Calculated properties

formula & space group & system & theory & surface formation energy [J m-2] \\
\hline
rhombohedral TlScSe2(0001) slab & R-3m & - & r2SCAN+rVV10 & 0.34 \\
rhombohedral NaTi5O4(0001) slab & R3m & - & r2SCAN+rVV10 & 1.16 \\
Mn5SiB2 & I4/mcm & (114) surface & r²SCAN & 2.38 \\
CoGaAl & Pnma & (101) surface, no spin & r²SCAN & 1.41 \\